First-principles data

At the DFT (PBEsol) level, the (100) surface of ordered Ta0.25Nb0.75N (space group Imm2) (5.9 Å film) shows a surface energy of 2.89 J/m². According to DFT (PBEsol), the (010) surface of Ge2N2O (space group Cmc21) (11.6 Å film) has a surface energy of 1.61 J/m². At the DFT (PBE) level, the (010) surface of Ge2Sb2Te5 (space group Cm) (9.2 Å film) shows a surface energy of 0.17 J/m². At the DFT (PBEsol) level, the (11-20) surface of lithium indium disulfide (space group R3m) (7.5 Å film) shows a surface energy of 0.38 J/m². According to DFT (PBE), the (11-20) surface of δ-WN (space group P-6m2) (8.6 Å film) has a surface energy of 1.67 J/m². According to DFT (PBE), the (110) surface of half-Heusler FeSbTa (6.3 Å film) (remark: doubtful) has a surface energy of 2.04 J/m². At the PET-MAD-S 1.6 (machine-learned potential) level, the (0001) surface of CaMg2Sb2 (space group P-3m1) (14.9 Å film) shows a surface energy of 0.59 J/m². At the PET-MAD-S 1.6+D3(BJ) (machine-learned potential) level, the (100) surface of YSc2InN4 (space group I-4m2) (4.6 Å film) shows a surface energy of 1.33 J/m². According to DFT (PBEsol), the (10-10) surface of HfZrC2 (space group R-3m) (3.8 Å film) has a surface energy of 3.02 J/m². At the PW91 level, the (110) surface of magnesium monoxide (10.5 Å film) (remark: doubtful: it includes the strain energy of another functional's geometry) shows a surface energy of 2.15 J/m². Measurements on MgO (Fm-3m) find a mean surface energy of 1.2 J/m² (298 K). According to PET-OMAD-S (machine-learned potential), the (0001) surface of GaAs (space group R-3m) (6.7 Å film) has a surface energy of 0.77 J/m². In the lab, GaAs (F-43m) shows a surface energy of 0.76 J/m² (single crystal, (110) face, double cantilever beam). According to PET-OMat-S (machine-learned potential), the (010) surface of ordered W0.5Mo0.5GeSi (space group Amm2) (9.3 Å film) has a surface energy of 1.68 J/m².